* monoclinic In₂Ir₃Sc₂ (space group Cm): DFT-HSE06 calculated band gap E_g 0.00 eV
* tetragonal InCuMg₂S₄ (space group I-42m), (100) face, 11.2 Å thick: DFT-r2SCAN calculated band gap E_g 1.52 eV
* tetragonal TiGeO₄ (space group I-4m2), (100) face, 9.3 Å thick: DFT (LDA) calculated band gap E_g 2.44 eV
* rhombohedral Zn₃BeSe₄ (space group R3m), (11-20) face, 3.9 Å thick: HISS calculated band gap E_g 4.13 eV